First-principles data

[r2SCAN] Mg-Pd-Cu compound MgPd6Cu2 (space group P-3m1, No. 164): closest Mg–Pd contact distance = 2.56 Å, closest Pd–Cu contact distance = 2.57 Å
[r2SCAN] Fe2CoSi (iron cobalt silicide) (space group Pmmm, No. 47): dip position in the reflection spectrum = 490 nm, R at the reflectance dip = 49 %
[r2SCAN] NaPr2(SO4)2F3 (space group C2/c, No. 15): closest S–O contact distance = 1.47 Å, closest Na–F contact distance = 2.31 Å, closest Pr–F contact distance = 2.36 Å
[r2SCAN+U] Na7Co2O6 (sodium cobalt oxide) (space group Cc, No. 9): electron effective mass mn* (density of states) = 28 m₀, effective conduction band density of states (300 K) = 3.6e+21 cm⁻³, gap to the next-higher conduction band in the same spin channel = 0.00 eV, energy offset to the CBM of the other spin channel = 0.69 eV, hole DOS mass mdh = 18 m₀, valence band effective density of states Nv at 300 K = 1.9e+21 cm⁻³